First-principles data

With DFT (r2SCAN), we obtain for an In atom (bonded to 5 O; 2.57 Å from the defect) at an O vacancy (charge +2; the missing O was bonded to 2 In and 1 Ga; nearest metals In at 2.5 Å, In at 2.6 Å, Ga at 2.6 Å, Ga at 3.2 Å and Zn at 3.2 Å) in amorphous InGaZnO4 (cooled at 3 K/ps) (remark: such values missed their lab check, which had only other elements; a learned potential made the glass; the sign means little, as η is near 1) a quadrupole coupling C_Q of ¹¹⁵In of 262 MHz and a field-gradient asymmetry η of 0.97.